First-principles data

According to r²SCAN, BaPdAg2In4 (#166) has a per-atom electron population of the occupied In(5s) states of 1.3, an In 5s-band center vs. EF (occupied states) of -5.52 eV, a per-atom electron population of the occupied In(5p) states of 2.3 and an In 5p-band center vs. EF (occupied states) of -2.90 eV. At the r²SCAN level, BaPdGe2 (#63) shows a bare Drude plasma energy of 4.33 eV, a minimum unscreened plasma energy over polarizations of 2.42 eV, a ħω of the lowest plasmon of 11.90 eV, a localised surface plasmon Q factor (−ε1/ε2) for 633 nm light of 0.15, a percentage of solar radiation absorbed by an opaque slab of 46 % and a visible light transmission (VLT) through a 10 nm film of 40 %. According to r²SCAN, Sr2Mn2Si2C (#12) has a NN Mn–C separation of 1.87 Å, a NN Mn–Si separation of 2.46 Å and a NN Sr–C separation of 2.82 Å. At the r2SCAN+U level, MnTaWO6 (#102) shows an in-plane (ab) hole effective mass of 1.6 m_0. At the r2SCAN+rVV10 level, NaIn2NpBr6 (R3) shows a V/N of 34.7 Å3/atom. According to r²SCAN, SrRhPdSb2 (#129) has a V/N of 22.8 Å3/atom. At the r2SCAN+rVV10 level, Cs2Mn3Se4 (#72) shows a per-atom electron population of the occupied Cs(5p) states of 6.0, an occupied Cs 5p band center relative to the valence band maximum of -8.39 eV, a per-atom electron population of the occupied Mn(3d) states of 5.4, an occupied Mn 3d band center relative to the valence band maximum of -2.43 eV, a per-atom electron population of the occupied Se(4p) states of 5.1 and an occupied Se 4p band center relative to the valence band maximum of -2.20 eV. At the r²SCAN level, Ba2La2MgTi3O12 (R-3m) shows a NN Ti–O separation of 1.90 Å, a NN Mg–O separation of 2.03 Å, a NN La–O separation of 2.68 Å and a NN Ba–O separation of 2.82 Å. At the r²SCAN level, Ni8Pt2Ge (C2/m) shows a N(EF) with SOC of 1.02 per eV per atom. According to r²SCAN, BaRu2Ge2B (P4/mmm) has a bare Drude plasma energy of 3.46 eV, a minimum unscreened plasma energy over polarizations of 2.73 eV, a ħω of the lowest plasmon of 13.43 eV, a percentage of solar radiation absorbed by an opaque slab of 51 %, a visible light transmission (VLT) through a 10 nm film of 37 % and a hyperbolic window width of 0.00 eV. According to r²SCAN, ScMgTl2 (#123) has a bare Drude plasma energy of 5.23 eV, a minimum unscreened plasma energy over polarizations of 5.17 eV, a ħω of the lowest plasmon of 11.29 eV, a localised surface plasmon Q factor (−ε1/ε2) for 633 nm light of 0.60, a percentage of solar radiation absorbed by an opaque slab of 33 % and a visible light transmission (VLT) through a 10 nm film of 22 %. According to r2SCAN+rVV10, Tl4Sc3PaTe8 (#166) has a Tl 6s partial density of states at the Fermi level per eV per Tl atom of 0.003, a Tl 6p partial density of states at the Fermi level per eV per Tl atom of 0.026, a Sc 3d partial density of states at the Fermi level per eV per Sc atom of 0.55, a Pa 6d partial density of states at the Fermi level per eV per Pa atom of 0.46, a Pa 5f partial density of states at the Fermi level per eV per Pa atom of 0.91 and a Te 5s partial density of states at the Fermi level per eV per Te atom of 0.002.